| Formula | Symmetry | Case | Functional | Result |
|---|---|---|---|---|
| Nb4PbGaC2 (niobium lead gallium carbide) | P-6m2 | - | AM05 | density of states within about 0.2 eV of the Fermi level 0.462 states/eV per atom |
| HgSe (mercury selenide) | P63/mmc | - | vdW-DF3-opt1 | density of states within about 0.2 eV of the Fermi level 0.448 states/eV per atom; mean Fermi velocity 2.539 10⁵ m/s |
| orthorhombic CuO2Sr | - | - | HSE | density of states within about 0.2 eV of the Fermi level 0.108 states/eV per atom |
| intermetallic Al2CoSn | P63/mmc | at the lattice parameters of Mg2CoSn | GGA-PBEsol | density of states within about 0.2 eV of the Fermi level 0.757 states/eV per atom; spin polarisation near the Fermi level -3.12 %; largest spin moment on one atom 0.528 μB |
| intermetallic La2Ni3MnGa4 | P-4m2 | - | GGA-PBEsol | density of states within about 0.2 eV of the Fermi level 0.781 states/eV per atom; spin polarisation near the Fermi level 5.29 %; shear modulus (Hill average) 27.50 GPa; Young's modulus (Hill average) 75.61 GPa; elastic constant C11 143.3 GPa; elastic constant C12 64.99 GPa |
| intermetallic Y2PdAu3Ga4 | P-4m2 | - | GGA-PBEsol | density of states within about 0.2 eV of the Fermi level 0.479 states/eV per atom |
| MgHgPt3Si (magnesium mercury platinum silicide) | R3m | - | GGA-PBEsol | density of states within about 0.2 eV of the Fermi level 0.190 states/eV per atom |
| intermetallic Hf2Ir5Mn | Amm2 | - | r²SCAN | density of states within about 0.2 eV of the Fermi level 0.611 states/eV per atom; spin polarisation near the Fermi level 9.45 %; largest spin moment on one atom 3.680 μB |
| ClK2N2 | C2/m | - | LDA | density of states within about 0.2 eV of the Fermi level 0.481 states/eV per atom |
| Ni4AuAl3 | P4/mmm | - | HSE | density of states within about 0.2 eV of the Fermi level 0.344 states/eV per atom |
| intermetallic MgSn2Bi2 | R-3m | - | PBEsol+SOC | density of states within about 0.2 eV of the Fermi level 0.416 states/eV per atom |
| YCo2P2 (yttrium cobalt phosphide) | P4/nmm | - | PBEsol+SOC | density of states within about 0.2 eV of the Fermi level 0.548 states/eV per atom; largest spin moment on one atom 0.511 μB; largest orbital moment on one atom, in size 0.025 μB |